DFT results

* rock-salt ZrC [Fm-3m, No. 225], +4.5% uniaxial strain along [001]: PET-MAD-S 1.6 (machine-learned potential) (remark: without LO-TO splitting) highest optical phonon frequency at Γ 421 1/cm [measured: unstrained ZrC (Fm-3m): zone-centre TO phonon = 13 THz (zone-centre optical mode, TO and LO not distinguished)]
* monoclinic Gd3Si2O8Cl [C2/c, No. 15]: PBE+U V/N 13.7 Å^3/atom
* InGaAl2N4 [P-42m]: GGA-PBE bulk elastic modulus 167 GPa
* triclinic V4BiNaO12 [P-1, No. 2], at 5 GPa: r²SCAN unit-cell parameter a 4.936 Å, lattice parameter b 6.922 Å, c-axis length 7.051 Å, D_calc 4.967 g/cm3, average distance from each atom to its closest neighbor 1.781 Å, Na-site bond length averaged over the 6 nearest neighbours 2.309 Å
* rhombohedral ordered InP0.125As0.875 [R3, No. 146], +1.5% uniaxial strain along [1-100]: PET-OMat-S+D3(BJ) (machine-learned potential) V/N 25.6 Å^3/atom
* trigonal ZnCdMgS3 [P3m1, No. 156]: MACE-MPA-0+D3(BJ) (machine-learned potential) V/N 22.3 Å^3/atom
* hexagonal InGaO3 [P63/mmc]: GLLB-SC electron band mass 0.27 m₀
* orthorhombic ordered ScHf2.5Zr0.5N [Amm2, No. 38], -2.25% biaxial strain in the (100) plane: GGA-PBEsol average DOS within approximately ±0.2 eV of the Fermi level 0.653 states/eV per atom, strain energy per atom 16.60 meV/atom, mean in-plane stress (negative in compression) -6.705 GPa
* tetragonal GaSrSO2 [P4/mmm, No. 123]: LDA formation energy -1.71 eV per atom
* TiNiSi [F-43m], -2.4% biaxial strain in the (110) plane: GGA-PBE D_calc 5.336 g/cm3, average distance from each atom to its closest neighbor 2.363 Å, shortest Ni–neighbor distance in the first coordination shell 2.361 Å, longest Ni–X distance (X = first-shell neighbor) 2.415 Å, (110) out-of-plane strain 1.549 %
* cubic InGd3C [Pm-3m, No. 221]: SevenNet-0 (machine-learned potential) formation energy -0.52 eV per atom
* trigonal ordered WSe1.75Te0.25 [P3m1, No. 156], +3% biaxial strain in the (0001) plane: PBE0@PBE calculated Eg 1.52 eV
* hexagonal MoTiN2 [P-6, No. 174], -0.8% biaxial strain in the (0001) plane: r²SCAN average DOS within approximately ±0.4 eV of the Fermi level 0.279 states/eV per atom, strain energy per atom 2.857 meV/atom, mean in-plane stress (negative in compression) -5.096 GPa
* Na2CuNbO4 [P-6m2]: MACE-MPA-0 (machine-learned potential) V/N 13.8 Å^3/atom
* trigonal Ni2Co4Fe3Si3 [P-3m1, No. 164], +2% biaxial strain in the (0001) plane: GGA-PBE net spin moment 1.18 μB per atom
* cubic Pt2Ca [Fd-3m, No. 227], on the lattice of CaAl2: r²SCAN bulk elastic modulus 74 GPa